First-principles data

crystal & space group & theory & density [g/cm³] & energy above competing phases [meV/atom] & cohesive energy [eV/atom] & states at Fermi level [per eV per atom] \\
\hline
Ba2Cu6As3 & C2/m & r2SCAN & 6.46 & 260 & 3.54 & 0.16 \\